crystal & symmetry & case & observed & method & remark & result \\
\hline
BaBiO2I & Cmcm & - & - & r2SCAN+rVV10 & - & modulus of rigidity (G) 21 GPa; elastic modulus 54 GPa \\
Ni₇Se₆ & P6̄2m, no. 189 & - & - & r2SCAN & - & enthalpy of formation -0.20 eV per atom \\
Na2InSb & Fm-3m & - & - & r2SCAN & - & bulk modulus 28 GPa \\
Ba2AcBiO6 & Fm-3m & - & - & HSE06 & - & calculated band gap 3.75 eV \\
IrSeBr & Pnma & - & - & HSE06 & - & calculated band gap 1.19 eV \\
ThCuGa & I41md & - & - & r2SCAN & - & bulk modulus 101 GPa \\
Co₂TiSc & Fm3̄m, no. 225 & - & - & r2SCAN & - & max. atomic moment 1.29 μB; saturation magnetic polarisation Js 0.21 T; absolute spin polarisation at the Fermi level 75 % \\
Cs₅SeI₃ & P6₃/mcm, no. 193 & - & - & r2SCAN+rVV10 & - & enthalpy of formation -1.55 eV per atom \\
SnBeO₃ & R3̄c, no. 167 & - & - & PBE & - & net magnetization 0.00 μB per atom \\
demicheleite-(Br) (BiSBr) & - & - & density 6.83 g/cm³ (298 K, X-ray) & r2SCAN+D3 & - & calculated density 6.47 g/cm3; energy above the lowest-energy combination of other phases -36 meV/atom \\
Al₃CuGd & I4mm, no. 107 & - & - & r2SCAN & - & bulk modulus 92 GPa \\
ReTl₂I₆ & Fm3̄m, no. 225 & - & - & r2SCAN & - & calculated density 6.39 g/cm3; energy above the lowest-energy combination of other phases 15 meV/atom; cohesive energy 2.51 eV per atom \\
HgTlF₃ & Pnma, no. 62 & treated as non-magnetic & - & r2SCAN+rVV10 & - & atomic volume 16.6 Å^3/atom \\
MgNiC₂N₄ & Pnnm, no. 58 & - & - & r2SCAN+rVV10 & - & calculated density 3.31 g/cm3; cohesive energy 5.55 eV per atom \\
VPuO₃ & Pnma, no. 62 & - & - & r2SCAN+U & the magnetic order is undecided & net magnetization 0.00 μB per atom \\
BaAgO2Cl & Fmmm & - & - & r2SCAN+rVV10 & - & net magnetization 0.00 μB per atom \\